WPtAgAl (F-43m); HSE06; min. optical phonon freq. at Γ (imag. as negative): 93.23 cm-1
CuPtSn8 (C222); HSE06; volume: 23.9 Å³ per atom
Al3Pt (Pm-3m, #221); mBEEF; N(E) within ~0.2 eV of E_F: 0.425 states/eV per atom; mean magnitude of the group velocity on the Fermi surface: 6.930 10⁵ m/s
Nb (Fddd, #70), ε_biax = +1.5% in the (010) plane; optB88-vdW; N(E) within ~0.2 eV of E_F: 1.133 states/eV per atom; mean magnitude of the group velocity on the Fermi surface: 5.415 10⁵ m/s; average of the two in-plane principal stresses (tension taken as positive): 2.569 GPa